[r2SCAN+rVV10] bare Cu(111) following sulfur adsorption, 9.1 × 10¹⁴ cm⁻² S added, in-plane supercell area: 0.66 nm2 (remark: a rebuilt layer, which a real surface needn't reach): mean net atomic charge (Bader) before modification, surface Cu that gains 1 added S neighbours = 0.01 e, mean net atomic charge (Bader) after modification, surface Cu with 1 added S neighbors = 0.12 e, mean Cu–Cu back-bond length before modification, for back bonds that stay intact, surface Cu bonded to 1 of the added S = 2.513 Å, mean d(Cu–Cu) of intact back bonds, post-modification, surface Cu with 1 added S = 2.530 Å
[r2SCAN+rVV10] initially bare a-InGaZnO4 after replacement of 7.7 O/nm² with F (2 F per O replaced), in-plane supercell area: 1.16 nm2 (remark: a rebuilt layer, which a real surface needn't reach; one patch of a glass that a learned potential made): mean net atomic charge (Bader) before modification, surface Ga that gains 1 added F neighbours = 1.96 e, mean net atomic charge (Bader) after modification, surface Ga with 1 added F neighbors = 2.00 e, dbb(Ga–O), mean over intact back bonds, before modification, surface Ga bonded to 1 added F = 1.899 Å, post-modification average Ga–O back-bond distance (unbroken bonds) at surface Ga sites with 1 added F = 1.903 Å
[r2SCAN+rVV10] bare Al(111) following bromine adsorption, 14.5 × 10¹⁴ cm⁻² Br added, in-plane supercell area: 0.83 nm2 (remark: a rebuilt layer, which a real surface needn't reach): mean net atomic charge (Bader) before modification, surface Al that gains 1 added Br neighbours = 0.01 e, mean net atomic charge (Bader) after modification, surface Al with 1 added Br neighbors = 0.34 e, mean Al–Al back-bond length before modification, for back bonds that stay intact, surface Al bonded to 1 of the added Br = 2.836 Å, mean d(Al–Al) of intact back bonds, post-modification, surface Al with 1 added Br = 2.853 Å
[r2SCAN+rVV10] pristine monoclinic HfO2(-111) slab after swapping 6.9 O atoms per nm² for 2 Br atoms each, in-plane supercell area: 1.31 nm2 (remark: a rebuilt layer, which a real surface needn't reach): mean net Bader charge before modification, lifted surface Hf atoms bonded to 5 added Br atoms = 2.69 e, average Bader charge after modification on lifted surface Hf bonded to 5 added Br = 2.24 e
[r2SCAN+rVV10] bare Ir(111) following nitrogen adsorption, 5.2 × 10¹⁴ cm⁻² N added, in-plane supercell area: 0.76 nm2: mean net atomic charge (Bader) before modification, surface Ir that gains 1 added N neighbours = -0.07 e, mean net atomic charge (Bader) after modification, surface Ir with 1 added N neighbors = 0.22 e, mean Ir–Ir back-bond length before modification, for back bonds that stay intact, surface Ir bonded to 1 of the added N = 2.699 Å, mean d(Ir–Ir) of intact back bonds, post-modification, surface Ir with 1 added N = 2.724 Å
[r2SCAN+rVV10] bare Mo(110) following hydrogen adsorption, 21.5 × 10¹⁴ cm⁻² H added, in-plane supercell area: 0.84 nm2: mean net atomic charge (Bader) before modification, surface Mo that gains 4 added H neighbours = -0.07 e, mean net atomic charge (Bader) after modification, surface Mo with 4 added H neighbors = 0.57 e, mean Mo–Mo back-bond length before modification, for back bonds that stay intact, surface Mo bonded to 4 of the added H = 2.695 Å, mean d(Mo–Mo) of intact back bonds, post-modification, surface Mo with 4 added H = 2.740 Å
[r2SCAN+rVV10] (-111) surface of hydroxylated monoclinic ZrO2, 4.5 bridging OH groups per nm², following adsorption of 6.0 HCl per nm², in-plane supercell area: 1.33 nm2 (remark: a rebuilt layer, which a real surface needn't reach): mean net atomic charge (Bader) before modification, surface Zr that gains 1 added Cl neighbours = 2.69 e, mean net atomic charge (Bader) after modification, surface Zr with 1 added Cl neighbors = 2.66 e, dbb(Zr–O), mean over intact back bonds, before modification, surface Zr bonded to 1 added Cl = 2.177 Å, post-modification average Zr–O back-bond distance (unbroken bonds) at surface Zr sites with 1 added Cl = 2.159 Å
[r2SCAN+rVV10] Si(110) with a full top-site H termination (one H per top Si atom) after adsorbing 1.6 HCl per nm², in-plane supercell area: 1.25 nm2 (remark: a rebuilt layer, which a real surface needn't reach): mean net atomic charge (Bader) before modification, surface Si that gains 1 added H neighbours = 0.67 e, mean net atomic charge (Bader) after modification, surface Si with 1 added H neighbors = 1.36 e, mean Si–Si back-bond length before modification, for back bonds that stay intact, surface Si bonded to 1 of the added H = 2.346 Å, mean d(Si–Si) of intact back bonds, post-modification, surface Si with 1 added H = 2.338 Å
[r2SCAN+rVV10] initially bare a-Al2O3 after replacement of 2.7 O/nm² with Cl (2 Cl per O replaced), in-plane supercell area: 1.11 nm2 (remark: a rebuilt layer, which a real surface needn't reach; one patch of a glass that a learned potential made): mean net atomic charge (Bader) before modification, surface Al that gains 1 added Cl neighbours = 2.58 e, mean net atomic charge (Bader) after modification, surface Al with 1 added Cl neighbors = 2.56 e, dbb(Al–O), mean over intact back bonds, before modification, surface Al bonded to 1 added Cl = 1.797 Å, post-modification average Al–O back-bond distance (unbroken bonds) at surface Al sites with 1 added Cl = 1.806 Å
[r2SCAN+rVV10] initially bare α-quartz SiO2(0001), closed by siloxane bridges, after adsorbing 4.9 HCl per nm², 1.44 nm² cell (remark: a rebuilt layer, which a real surface needn't reach): mean net atomic charge (Bader) before modification, surface Si that gains 1 added Cl neighbours = 3.35 e, mean net atomic charge (Bader) after modification, surface Si with 1 added Cl neighbors = 3.29 e, dbb(Si–O), mean over intact back bonds, before modification, surface Si bonded to 1 added Cl = 1.606 Å, post-modification average Si–O back-bond distance (unbroken bonds) at surface Si sites with 1 added Cl = 1.608 Å
[r2SCAN+rVV10] initially bare α-MoO3(010), after adsorbing 5.4 HF per nm², 1.29 nm² cell (remark: a rebuilt layer, which a real surface needn't reach; the slab may be too thin): mean net atomic charge (Bader) before modification, surface Mo that gains 1 added F neighbours = 2.80 e, mean net atomic charge (Bader) after modification, surface Mo with 1 added F neighbors = 2.90 e, dbb(Mo–O), mean over intact back bonds, before modification, surface Mo bonded to 1 added F = 1.952 Å, post-modification average Mo–O back-bond distance (unbroken bonds) at surface Mo sites with 1 added F = 1.898 Å
[r2SCAN+rVV10] a rearranged form of amorphous Si3N4 with F and NH, after replacing 1.7 N per nm² by 3 F each, 1.16 nm² cell (remark: a rebuilt layer, which a real surface needn't reach; one patch of a glass that a learned potential made): mean net atomic charge (Bader) before modification, surface Si that gains 1 added F neighbours = 3.20 e, mean net atomic charge (Bader) after modification, surface Si with 1 added F neighbors = 3.26 e, dbb(Si–N), mean over intact back bonds, before modification, surface Si bonded to 1 added F = 1.756 Å, post-modification average Si–N back-bond distance (unbroken bonds) at surface Si sites with 1 added F = 1.732 Å
[r2SCAN+rVV10] GaN(0001), with OH on three in four of the top Ga atoms and H2O on the rest, after adsorbing 5.7 HF per nm², 1.05 nm² cell (remark: a rebuilt layer, which a real surface needn't reach; the polar slab has an unscreened field; the starting surface has a lower form): mean net atomic charge (Bader) before modification, surface N that gains 1 added H neighbours = -1.66 e, mean net atomic charge (Bader) after modification, surface N with 1 added H neighbors = -1.51 e, dbb(N–Ga), mean over intact back bonds, before modification, surface N bonded to 1 added H = 1.936 Å, post-modification average N–Ga back-bond distance (unbroken bonds) at surface N sites with 1 added H = 1.942 Å
[r2SCAN+rVV10] rearranged form of bare β-Ga2O3(010), after replacing 2.9 O per nm² by S, in-plane supercell area: 1.37 nm2: mean net atomic charge (Bader) before modification, surface Ga that gains 1 added S neighbours = 1.95 e, mean net atomic charge (Bader) after modification, surface Ga with 1 added S neighbors = 1.78 e, dbb(Ga–O), mean over intact back bonds, before modification, surface Ga bonded to 1 added S = 2.022 Å, post-modification average Ga–O back-bond distance (unbroken bonds) at surface Ga sites with 1 added S = 2.012 Å
[r2SCAN+rVV10] NiAl(110) surface carrying 17.3 adsorbed nitrogen atoms per nm², with no adsorbates beforehand, in-plane supercell area: 0.92 nm2 (remark: a rebuilt layer, which a real surface needn't reach): mean net atomic charge (Bader) before modification, surface Al that gains 4 added N neighbours = 1.51 e, mean net atomic charge (Bader) after modification, surface Al with 4 added N neighbors = 2.49 e, dbb(Al–Ni), mean over intact back bonds, before modification, surface Al bonded to 4 added N = 2.510 Å, post-modification average Al–Ni back-bond distance (unbroken bonds) at surface Al sites with 4 added N = 2.806 Å
[r2SCAN+rVV10] initially bare InP(110), after adsorbing 4.1 Cl per nm², 1.47 nm² cell (remark: a rebuilt layer, which a real surface needn't reach): mean net Bader charge before modification, lifted surface In atoms bonded to 2 added Cl atoms = 0.87 e, average Bader charge after modification on lifted surface In bonded to 2 added Cl = 1.26 e, ⟨d(In–P)⟩ before modification (unbroken back bonds, lifted surface In bound to 2 added Cl) = 2.509 Å, average length of the remaining back bonds to P on the modified surface, for lifted surface In binding 2 added Cl = 2.571 Å
[r2SCAN+rVV10] (111) surface of cubic bixbyite In2O3, initially clean, after substitution of 2 Cl for each of 3.4 O atoms per nm², in-plane supercell area: 1.78 nm2 (remark: a rebuilt layer, which a real surface needn't reach): mean net atomic charge (Bader) before modification, surface In that gains 2 added Cl neighbours = 1.91 e, mean net atomic charge (Bader) after modification, surface In with 2 added Cl neighbors = 1.89 e, dbb(In–O), mean over intact back bonds, before modification, surface In bonded to 2 added Cl = 2.179 Å, post-modification average In–O back-bond distance (unbroken bonds) at surface In sites with 2 added Cl = 2.173 Å
[r2SCAN+rVV10] initially clean w-ZnO(10-10) with 6.0 × 10¹⁴ adsorbed H atoms/cm², in-plane supercell area: 1.34 nm2: mean net atomic charge (Bader) before modification, surface O that gains 1 added H neighbours = -1.24 e, mean net atomic charge (Bader) after modification, surface O with 1 added H neighbors = -1.26 e, dbb(O–Zn), mean over intact back bonds, before modification, surface O bonded to 1 added H = 1.885 Å, post-modification average O–Zn back-bond distance (unbroken bonds) at surface O sites with 1 added H = 2.042 Å
[r2SCAN+rVV10] initially bare CoSi2(111), ending in a Si-Co-Si trilayer, after adsorbing 3.6 F per nm², in-plane supercell area: 1.10 nm2: mean net atomic charge (Bader) before modification, surface Si that gains 1 added F neighbours = 0.41 e, mean net atomic charge (Bader) after modification, surface Si with 1 added F neighbors = 1.21 e, dbb(Si–Co), mean over intact back bonds, before modification, surface Si bonded to 1 added F = 2.264 Å, post-modification average Si–Co back-bond distance (unbroken bonds) at surface Si sites with 1 added F = 2.295 Å
[r2SCAN+rVV10] (111)-oriented bixbyite-phase Y2O3 with HF adsorbed on its previously bare surface at an areal density of 3.1 nm⁻², in-plane supercell area: 1.94 nm2: mean net atomic charge (Bader) before modification, surface O that gains 1 added H neighbours = -1.45 e, mean net atomic charge (Bader) after modification, surface O with 1 added H neighbors = -1.36 e, dbb(O–Y), mean over intact back bonds, before modification, surface O bonded to 1 added H = 2.198 Å, post-modification average O–Y back-bond distance (unbroken bonds) at surface O sites with 1 added H = 2.458 Å
[r2SCAN+rVV10] HF-treated TiO2 anatase (101) (bare before treatment, 1.7 HF/nm² adsorbed), in-plane supercell area: 1.16 nm2: mean net atomic charge (Bader) before modification, surface Ti that gains 1 added F neighbours = 2.29 e, mean net atomic charge (Bader) after modification, surface Ti with 1 added F neighbors = 2.42 e, dbb(Ti–O), mean over intact back bonds, before modification, surface Ti bonded to 1 added F = 1.912 Å, post-modification average Ti–O back-bond distance (unbroken bonds) at surface Ti sites with 1 added F = 1.979 Å
[r2SCAN+rVV10] H adsorbed on clean Ge(100)-p(2×2) with tilted dimers, 3.1 atoms/nm², in-plane supercell area: 1.28 nm2: mean net atomic charge (Bader) before modification, surface Ge that gains 1 added H neighbours = 0.07 e, mean net atomic charge (Bader) after modification, surface Ge with 1 added H neighbors = 0.32 e, mean Ge–Ge back-bond length before modification, for back bonds that stay intact, surface Ge bonded to 1 of the added H = 2.500 Å, mean d(Ge–Ge) of intact back bonds, post-modification, surface Ge with 1 added H = 2.467 Å
[r2SCAN+rVV10] GaAs(110) surface carrying 1.5 adsorbed chlorine atoms per nm², with no adsorbates beforehand, in-plane supercell area: 1.35 nm2: mean net atomic charge (Bader) before modification, surface Ga that gains 1 added Cl neighbours = 0.68 e, mean net atomic charge (Bader) after modification, surface Ga with 1 added Cl neighbors = 0.98 e, dbb(Ga–As), mean over intact back bonds, before modification, surface Ga bonded to 1 added Cl = 2.416 Å, post-modification average Ga–As back-bond distance (unbroken bonds) at surface Ga sites with 1 added Cl = 2.478 Å
[r2SCAN+rVV10] slab of AlN(0001) passivated with NH2 on ¾ of its uppermost Al atoms and NH3 on the remaining ¼, at an added HF coverage of 4.0 per nm², in-plane supercell area: 1.00 nm2 (remark: the polar slab has an unscreened field): mean net atomic charge (Bader) before modification, surface N that gains 1 added H neighbours = -1.53 e, mean net atomic charge (Bader) after modification, surface N with 1 added H neighbors = -1.43 e